DFT results

Hf₃Ir₅ (Pbam, orthorhombic) | r2SCAN | bulk modulus K: 251 GPa
Zr3W2 (I4/mmm) | PBEsol | bulk modulus K: 135 GPa
Sc₃Tl (Pm3̄m, cubic) | optPBE-vdW | bulk modulus K: 61 GPa
Nb7Ge (Pm-3) | PBEsol | bulk modulus K: 184 GPa
dicobalt silicide (Fm3̄m, cubic) | MACE-MPA-0 (machine-learned potential) | bulk modulus K: 193 GPa
V₄Pt (Fmmm, orthorhombic), at a pressure of 12 GPa | HSE06 | bulk modulus K: 275 GPa
Zr₂PtIr₃Si₄ (P4̄m2, tetragonal), using the Zr₂PtNi₃Si₄ cell parameters | PBEsol | bulk modulus K: 352 GPa
Al3B5Sb5As3 (P3m1) | PET-OMAD-S (machine-learned potential) | bulk modulus K: 80 GPa
Nb4Ag (I4/m) | SevenNet-l3i5 (machine-learned potential) | bulk modulus K: 142 GPa
Lu3Ru2Zn4 (C2/m), on the lattice of La3Ru2Zn4 | PBEsol | bulk modulus K: 30 GPa
CaZnGe (P6₃/mmc, hexagonal) | PET-OMAD-S (machine-learned potential) | bulk modulus K: 53 GPa
rubidium manganese trichloride (Pm3̄m, cubic) | r2SCAN | bulk modulus K: 36 GPa
Fe₇Sn₇F₃₄ (C2/m, monoclinic) | MACE-MPA-0 (machine-learned potential) (remark: not the ground state) | bulk modulus K: 48 GPa
cubic strontium molybdate(IV) | HSE06 | bulk modulus K: 209 GPa
HfCo4Ga3 (I4/mmm) | PET-OMat-S (machine-learned potential) | bulk modulus K: 164 GPa
W5Co2Ni5 (C2/m) | PET-OMat-S (machine-learned potential) | bulk modulus K: 243 GPa
AuSnAs (C2, monoclinic) | PET-OMat-S (machine-learned potential) | bulk modulus K: 47 GPa
ordered In₀.₈Ga₀.₂P (I4̄, tetragonal) | r2SCAN | bulk modulus K: 72 GPa
Ni5Te8 (C2/m) | PET-OMat-S (machine-learned potential) | bulk modulus K: 64 GPa
ordered Cs₀.₇₅Rb₀.₂₅Br (Im3̄m, cubic) | PBEsol | bulk modulus K: 16 GPa
Co₅PtNi₂ (I4/mmm, tetragonal) | PET-OMat-S (machine-learned potential) | bulk modulus K: 150 GPa
Li₃AgI₄ (Amm2, orthorhombic) | PBEsol | bulk modulus K: 19 GPa
PbSn₂HgS₄ (Cmmm, orthorhombic) | PET-MAD-S 1.6 (machine-learned potential) | bulk modulus K: 59 GPa
Pd₈Al (I4/mmm, tetragonal) | PET-OMat-S (machine-learned potential) | bulk modulus K: 165 GPa